Ta2Co3Au2 in R-3m, (0001) surface, 6.6 Å film; BEEF-vdW; electron work function: 5.0 eV
rhombohedral Zr2TaMoC4(11-20) surface in #160, 4.8 Å thick film; optB88-vdW; DOS near E_F (about ±0.2 eV): 0.420 states/eV per atom
Sc3Ga2N5 in Immm, (010) surface, 6.7 Å film; DFT-PBEsol; EA: 3.3 eV
monoclinic Sc2TeSeCl2 in #15; HSE06+D3; theoretical density: 3.739 g/cm^3; average nearest-neighbor distance: 2.605 Å; lattice parameter a: 7.618 Å; b-axis length: 15.36 Å; c lattice constant: 6.748 Å; angle β between the conventional lattice vectors a and c: 124.2 degrees
Ba3Bi2 in P-3m1; MACE-MPA-0 (machine-learned potential); formation energy: -0.9 eV/atom
tetragonal Y5Pd4Ga in #123, neutral yttrium vacancy (site 1 of 3), calculated in a cell of 40 atoms; SG4; DOS near E_F (about ±0.4 eV): 0.615 states/eV per atom
cubic TiPdNiSn(110) surface in #216, 6.6 Å thick film; r²SCAN+rVV10; DOS near E_F (about ±0.2 eV): 0.886 states/eV per atom
tetragonal NbRh2Cu in #123; DFT-r2SCAN; lattice parameter a: 3.978 Å; c lattice constant: 3.547 Å
monoclinic ordered NbTe1.5Se1.5 in #6; SevenNet-0 (machine-learned potential) (remark: doubtful: it includes the strain energy of another functional's geometry); ΔE_mix vs. P21/m NbTe3 and P21/m NbSe3: 11.05 meV per atom
orthorhombic ordered W0.75Mo0.25Ge0.25Si1.75 in #44; WC; DOS near E_F (about ±0.4 eV): 0.138 states/eV per atom
KLa2MnO5 in Immm; DFT-PBEsol; formation energy: -2.6 eV/atom
orthorhombic VWMo2Si8 in #35; HISS+SOC; DOS near E_F (about ±0.4 eV): 0.202 states/eV per atom
hexagonal Mg14YSn in #187, neutral hydrogen interstitial defect, calculated in a cell of 32 atoms; revTPSS; DOS near E_F (about ±0.4 eV): 0.484 states/eV per atom
TiNbVSn in F-43m, neutral Nb-on-V antisite, 32-atom cell, from the pure elements; DFT-r2SCAN (remark: doubtful); ΔE_f: 0.3 eV
monoclinic CSi7 in #12; DFT-r2SCAN; DOS near E_F (about ±0.2 eV): 0.365 states/eV per atom
TeAsI in P21/m, sheet, 3 layers; rVV10; cleaving energy: 0.4 J/m2